{"formula": "aqueous Si–O hydrolysis (cluster: Si(OH)3-OSi(OH)3, model for: SiO2, reagent: H2O, assisting species: H2SO4)", "case": "1 M pre-complexed etchant, +3 explicit H2O, associative route", "xc": "ωB97M-V/SMD//B3LYP-D4", "remark": "this method missed its lab check", "relative Gibbs energy of the pre-reactive complex (25 °C, separated reactants as zero) [kJ/mol]": 7.2, "Gibbs free energy of the first intermediate (adduct) relative to the separated reactants at 25 °C [kJ/mol]": 56.0, "relative Gibbs energy of TS2 (hydrogen transfer, 25 °C, separated reactants as zero) [kJ/mol]": 70.8, "ΔG(separated reactants → adduct Int2) at 25 °C [kJ/mol]": 69.9, "ΔG(TS3, Si–O cleavage + H transfer) vs. separated reactants at 25 °C [kJ/mol]": 70.4, "relative free energy of the product complex (PC) at 25 °C, with the sum of the isolated reactants set to zero [kJ/mol]": 37.5}